Computed values

HfVCo₄ [F4̄3m, No. 216], Zr_Hf, sublattice concentration 1/4 by DFT-r2SCAN (remark: doubtful) -> ΔE_sub 0.15 eV
Pd₉Cu₂Bi [P4/mmm, No. 123], Pt_Pd (site 2 of 4), sublattice concentration 1/18 by DFT-r2SCAN -> ΔE_sub -0.09 eV
BaMgAsF [P4/nmm], Ge substituting for As, 1 in 8 by DFT-PBEsol -> ΔE_sub 2.01 eV
tantalum(V) oxide [Cmmm, No. 65], Sb_Ta, sublattice concentration 1/8 by DFT-HSE06 (remark: doubtful: it includes the strain energy of another functional's geometry) -> ΔE_sub 5.83 eV
Hf₂TiSSe₅ [P3m1, No. 156], Cl_S, sublattice concentration 1/4 by r2SCAN+D3(BJ) -> ΔE_sub 0.11 eV
Pt2Bi3Te [P-3], Se substituting for Te, 1 in 6 by DFT-r2SCAN -> ΔE_sub 0.07 eV
2H-NbSe2 [P63/mmc], Cr substituting for Nb, 1 in 8 by rVV10 -> ΔE_sub 1.19 eV
AgP2BiS6 [P-1], Se substituting for S (site 2 of 6), 1 in 24 by DFT-PBEsol -> ΔE_sub 0.25 eV